First-principles data

C + Na system (two neutral atoms in free space), interaction energy as a fraction of the bare internuclear repulsion, lowest state identified / scalar-relativistic r2SCAN (remark: not checked against measurements) / screening function (0.07 Å apart) 0.638 / screening function (0.1 Å apart) 0.544 / screening function (0.125 Å apart) 0.478 / screening function (0.15 Å apart) 0.422 / screening function (0.2 Å apart) 0.337 / screening function (0.25 Å apart) 0.280
Sn + Bi system (two neutral atoms in free space), interaction energy as a fraction of the bare internuclear repulsion, lowest state identified / scalar-relativistic r2SCAN (remark: not checked against measurements) / screening function (0.4 Å apart) 0.0600 / screening function (0.45 Å apart) 0.0475 / screening function (0.5 Å apart) 0.0384 / screening function (0.6 Å apart) 0.0261 / screening function (0.7 Å apart) 0.0177 / screening function (0.8 Å apart) 0.0123
Cl + Tc system (two neutral atoms in free space), interaction energy as a fraction of the bare internuclear repulsion, lowest state identified / scalar-relativistic r2SCAN (remark: not checked against measurements; r2SCAN's free Tc atom has a configuration that isn't the lowest in CCSD(T)) / screening function (1.5 Å apart) 0.00130 / screening function (1.6 Å apart) 0.000636 / screening function (1.8 Å apart) -0.000203 / screening function (2 Å apart) -0.000613
P + Y system (two neutral atoms in free space), interaction energy as a fraction of the bare internuclear repulsion, lowest state identified / scalar-relativistic r2SCAN (remark: not checked against measurements) / screening function (0.5 Å apart) 0.0686 / screening function (0.6 Å apart) 0.0464 / screening function (0.7 Å apart) 0.0334 / screening function (0.8 Å apart) 0.0251 / screening function (0.9 Å apart) 0.0188 / screening function (1 Å apart) 0.0138
N + Ti system (two neutral atoms in free space), interaction energy as a fraction of the bare internuclear repulsion, lowest state identified / scalar-relativistic r2SCAN (remark: not checked against measurements) / screening function (0.1 Å apart) 0.505 / screening function (0.125 Å apart) 0.442 / screening function (0.15 Å apart) 0.390 / screening function (0.2 Å apart) 0.304 / screening function (0.25 Å apart) 0.237 / screening function (0.3 Å apart) 0.188
Ga + Rh system (two neutral atoms in free space), interaction energy as a fraction of the bare internuclear repulsion, lowest state identified / scalar-relativistic r2SCAN (remark: not checked against measurements) / screening function (1.3 Å apart) 0.00225 / screening function (1.4 Å apart) 0.00142 / screening function (1.5 Å apart) 0.000834 / screening function (1.6 Å apart) 0.000432 / screening function (1.8 Å apart) -3e-05 / screening function (2 Å apart) -0.000227
an isolated pair of neutral K and Cd atoms, lowest electronic state found, the interaction energy over the bare nuclei's repulsion / scalar-relativistic r2SCAN (remark: not checked against measurements) / screening function (1.2 Å apart) 0.00580 / screening function (1.3 Å apart) 0.00435 / screening function (1.4 Å apart) 0.00327 / screening function (1.5 Å apart) 0.00247 / screening function (1.6 Å apart) 0.00188 / screening function (1.8 Å apart) 0.00113
Sn + Ir system (two neutral atoms in free space), interaction energy as a fraction of the bare internuclear repulsion, lowest state identified / scalar-relativistic r2SCAN (remark: not checked against measurements; lacks spin-orbit coupling, which matters here) / screening function (1.1 Å apart) 0.00384 / screening function (1.2 Å apart) 0.00270 / screening function (1.3 Å apart) 0.00188 / screening function (1.4 Å apart) 0.00128 / screening function (1.5 Å apart) 0.000847 / screening function (1.6 Å apart) 0.000539
Rb + Lu system (two neutral atoms in free space), interaction energy as a fraction of the bare internuclear repulsion, lowest state identified / scalar-relativistic r2SCAN (remark: not checked against measurements) / screening function (0.8 Å apart) 0.0115 / screening function (0.9 Å apart) 0.00810 / screening function (1 Å apart) 0.00576 / screening function (1.1 Å apart) 0.00417 / screening function (1.2 Å apart) 0.00302 / screening function (1.3 Å apart) 0.00222
an isolated pair of neutral Be atoms, lowest electronic state found, the interaction energy over the bare nuclei's repulsion / scalar-relativistic r2SCAN (remark: not checked against measurements) / screening function (0.6 Å apart) 0.110 / screening function (0.7 Å apart) 0.0872 / screening function (0.8 Å apart) 0.0719 / screening function (0.9 Å apart) 0.0601 / screening function (1 Å apart) 0.0497 / screening function (1.1 Å apart) 0.0402
an isolated pair of neutral Sc and Se atoms, lowest electronic state found, the interaction energy over the bare nuclei's repulsion / scalar-relativistic r2SCAN (remark: not checked against measurements) / screening function (0.25 Å apart) 0.189 / screening function (0.3 Å apart) 0.148 / screening function (0.35 Å apart) 0.119 / screening function (0.4 Å apart) 0.0972 / screening function (0.45 Å apart) 0.0770 / screening function (0.5 Å apart) 0.0613
an isolated pair of neutral K and Xe atoms, lowest electronic state found, the interaction energy over the bare nuclei's repulsion / scalar-relativistic r2SCAN (remark: not checked against measurements) / screening function (0.6 Å apart) 0.0420 / screening function (0.7 Å apart) 0.0297 / screening function (0.8 Å apart) 0.0221 / screening function (0.9 Å apart) 0.0169 / screening function (1 Å apart) 0.0132 / screening function (1.1 Å apart) 0.0102
an isolated pair of neutral P and Re atoms, lowest electronic state found, the interaction energy over the bare nuclei's repulsion / scalar-relativistic r2SCAN (remark: not checked against measurements) / screening function (0.6 Å apart) 0.0320 / screening function (0.7 Å apart) 0.0220 / screening function (0.8 Å apart) 0.0155
Si + Ba system (two neutral atoms in free space), interaction energy as a fraction of the bare internuclear repulsion, lowest state identified / scalar-relativistic r2SCAN (remark: not checked against measurements) / screening function (0.6 Å apart) 0.0445 / screening function (0.7 Å apart) 0.0314 / screening function (0.8 Å apart) 0.0227 / screening function (0.9 Å apart) 0.0171 / screening function (1 Å apart) 0.0133 / screening function (1.1 Å apart) 0.0104
Li + As system (two neutral atoms in free space), interaction energy as a fraction of the bare internuclear repulsion, lowest state identified / scalar-relativistic r2SCAN (remark: not checked against measurements) / screening function (1.4 Å apart) 0.00517 / screening function (1.5 Å apart) 0.00346 / screening function (1.6 Å apart) 0.00202 / screening function (1.8 Å apart) 2.75e-05 / screening function (2 Å apart) -0.00151
Ni + Lu system (two neutral atoms in free space), interaction energy as a fraction of the bare internuclear repulsion, lowest state identified / scalar-relativistic r2SCAN (remark: not checked against measurements) / screening function (0.7 Å apart) 0.0168 / screening function (0.8 Å apart) 0.0106 / screening function (0.9 Å apart) 0.00679 / screening function (1 Å apart) 0.00442 / screening function (1.1 Å apart) 0.00288 / screening function (1.2 Å apart) 0.00184
Pd + Hg system (two neutral atoms in free space), interaction energy as a fraction of the bare internuclear repulsion, lowest state identified / scalar-relativistic r2SCAN (remark: not checked against measurements) / screening function (0.4 Å apart) 0.0619 / screening function (0.45 Å apart) 0.0485 / screening function (0.5 Å apart) 0.0387 / screening function (0.6 Å apart) 0.0257 / screening function (0.7 Å apart) 0.0172 / screening function (0.8 Å apart) 0.0116
H + Fe system (two neutral atoms in free space), interaction energy as a fraction of the bare internuclear repulsion, lowest state identified / scalar-relativistic r2SCAN (remark: not checked against measurements) / screening function (1.2 Å apart) -0.00351 / screening function (1.3 Å apart) -0.00637
Mg + Cl system (two neutral atoms in free space), interaction energy as a fraction of the bare internuclear repulsion, lowest state identified / scalar-relativistic r2SCAN (remark: not checked against measurements) / screening function (0.4 Å apart) 0.136 / screening function (0.45 Å apart) 0.116 / screening function (0.5 Å apart) 0.0950 / screening function (0.6 Å apart) 0.0643 / screening function (0.7 Å apart) 0.0451 / screening function (0.8 Å apart) 0.0329
I + Bi system (two neutral atoms in free space), interaction energy as a fraction of the bare internuclear repulsion, lowest state identified / scalar-relativistic r2SCAN (remark: not checked against measurements; lacks spin-orbit coupling, which matters here) / screening function (2 Å apart) 0.000188 / screening function (2.2 Å apart) 3.42e-05 / screening function (2.4 Å apart) -4.92e-05 / screening function (2.6 Å apart) -8.99e-05
Hg + Tl system (two neutral atoms in free space), interaction energy as a fraction of the bare internuclear repulsion, lowest state identified / scalar-relativistic r2SCAN (remark: not checked against measurements) / screening function (1 Å apart) 0.00437 / screening function (1.1 Å apart) 0.00311
S + Pb system (two neutral atoms in free space), interaction energy as a fraction of the bare internuclear repulsion, lowest state identified / scalar-relativistic r2SCAN (remark: not checked against measurements; lacks spin-orbit coupling, which matters here) / screening function (1 Å apart) 0.00819 / screening function (1.1 Å apart) 0.00587 / screening function (1.2 Å apart) 0.00420 / screening function (1.3 Å apart) 0.00297 / screening function (1.4 Å apart) 0.00202 / screening function (1.5 Å apart) 0.00130
Mg + Ag system (two neutral atoms in free space), interaction energy as a fraction of the bare internuclear repulsion, lowest state identified / scalar-relativistic r2SCAN (remark: not checked against measurements) / screening function (0.2 Å apart) 0.252 / screening function (0.25 Å apart) 0.193 / screening function (0.3 Å apart) 0.152 / screening function (0.35 Å apart) 0.124 / screening function (0.4 Å apart) 0.101 / screening function (0.45 Å apart) 0.0822
He + Os system (two neutral atoms in free space), interaction energy as a fraction of the bare internuclear repulsion, lowest state identified / scalar-relativistic r2SCAN (remark: not checked against measurements) / screening function (0.1 Å apart) 0.427 / screening function (0.125 Å apart) 0.364 / screening function (0.15 Å apart) 0.312 / screening function (0.2 Å apart) 0.230 / screening function (0.25 Å apart) 0.175 / screening function (0.3 Å apart) 0.137
Ni + Kr system (two neutral atoms in free space), interaction energy as a fraction of the bare internuclear repulsion, lowest state identified / scalar-relativistic r2SCAN (remark: not checked against measurements) / screening function (1.2 Å apart) 0.00335 / screening function (1.3 Å apart) 0.00229 / screening function (1.4 Å apart) 0.00154 / screening function (1.5 Å apart) 0.00102 / screening function (1.6 Å apart) 0.000671 / screening function (1.8 Å apart) 0.000290
an isolated pair of neutral Na and P atoms, lowest electronic state found, the interaction energy over the bare nuclei's repulsion / scalar-relativistic r2SCAN (remark: not checked against measurements) / screening function (2.4 Å apart) -0.00121
Na + Zr system (two neutral atoms in free space), interaction energy as a fraction of the bare internuclear repulsion, lowest state identified / scalar-relativistic r2SCAN (remark: not checked against measurements) / screening function (0.2 Å apart) 0.264 / screening function (0.25 Å apart) 0.205 / screening function (0.3 Å apart) 0.161 / screening function (0.35 Å apart) 0.128 / screening function (0.4 Å apart) 0.104 / screening function (0.45 Å apart) 0.0863
F + Ta system (two neutral atoms in free space), interaction energy as a fraction of the bare internuclear repulsion, lowest state identified / scalar-relativistic r2SCAN (remark: not checked against measurements; lacks spin-orbit coupling, which matters here) / screening function (1.4 Å apart) -2.42e-05 / screening function (1.5 Å apart) -0.000550
Ga + Cd system (two neutral atoms in free space), interaction energy as a fraction of the bare internuclear repulsion, lowest state identified / scalar-relativistic r2SCAN (remark: not checked against measurements) / screening function (1.3 Å apart) 0.00261 / screening function (1.4 Å apart) 0.00182 / screening function (1.5 Å apart) 0.00128 / screening function (1.6 Å apart) 0.000887 / screening function (1.8 Å apart) 0.000413 / screening function (2 Å apart) 0.000169
He + Tc system (two neutral atoms in free space), interaction energy as a fraction of the bare internuclear repulsion, lowest state identified / scalar-relativistic r2SCAN (remark: not checked against measurements) / screening function (0.3 Å apart) 0.188 / screening function (0.35 Å apart) 0.155 / screening function (0.4 Å apart) 0.127 / screening function (0.45 Å apart) 0.104 / screening function (0.5 Å apart) 0.0847
an isolated pair of neutral Te and Re atoms, lowest electronic state found, the interaction energy over the bare nuclei's repulsion / scalar-relativistic r2SCAN (remark: not checked against measurements; lacks spin-orbit coupling, which matters here) / screening function (1.8 Å apart) 0.000235 / screening function (2 Å apart) 2.28e-05 / screening function (2.2 Å apart) -8.82e-05 / screening function (2.4 Å apart) -0.000132
Ne + Ru system (two neutral atoms in free space), interaction energy as a fraction of the bare internuclear repulsion, lowest state identified / scalar-relativistic r2SCAN (remark: not checked against measurements) / screening function (0.2 Å apart) 0.261 / screening function (0.25 Å apart) 0.202 / screening function (0.3 Å apart) 0.158 / screening function (0.35 Å apart) 0.126 / screening function (0.4 Å apart) 0.103 / screening function (0.45 Å apart) 0.0848